Computed values

| compound | case | theory | result |
|---|---|---|---|
| gas-phase ligand exchange Cu(hfac)(cod) + BH3 → CuH(cod) + BH2OC(CF3)(CHC(CF3)(O)) | cod: 1,5-cyclooctadiene, hfac: hexafluoroacetylacetonate | ωB97X-D3(BJ) | r(Cu–O) of the reacting bond in the first reactant 1.99 Å; BO_Mayer(Cu–O) of the reacting bond in reactant 1 0.80; Hirshfeld atomic charge on copper in reactant 1 0.42 e; length of the reacting B–H bond in the second reactant 1.20 Å; MBO of the reacting B–H bond in reactant 2 0.98; Hirshfeld atomic charge q(B) in the second reactant 0.18 e |
| gas-phase protolysis Cu(acac)2 + H2O2 → Cu(acac)(OOH) + Hacac | Hacac: acetylacetone (enol), acac: acetylacetonate | ωB97X-D3(BJ) | length of the newly formed Cu–O bond in the first product 1.85 Å; Cu-O Mayer BO (bond formed, product 1) 1.06; Hirshfeld charge q(Cu) in the first product 0.61 e; distance between the newly bonded H and O atoms in the second product 1.01 Å; Mayer bond order of the new H-O bond in the second product 0.86 |
| gas-phase ligand exchange Cu(P(CH3)3)(acac) + AlCl3 → Cu(P(CH3)3)Cl + Al(acac)Cl2 | acac: acetylacetonate | ωB97X-D3(BJ) | r(Cu–O) of the reacting bond in the first reactant 1.99 Å; BO_Mayer(Cu–O) of the reacting bond in reactant 1 0.83; Hirshfeld atomic charge on copper in reactant 1 0.29 e; length of the reacting Al–Cl bond in the second reactant 2.07 Å; MBO of the reacting Al–Cl bond in reactant 2 1.27; Hirshfeld atomic charge q(Al) in the second reactant 0.54 e |